HSE06 hybrid DFT gives Li2HgSiSSe3 (#8) (ordering with Cm symmetry, 50% of pairs unlike) a theoretical band gap of 2.8 eV.

B1WC predicts that Na2Ta2Se3S (#156) (-2% biaxial strain parallel to (0001)) (remark: doubtful: the k-points may have missed a band edge, or a crossing of bands) has a theoretical band gap of 1.2 eV.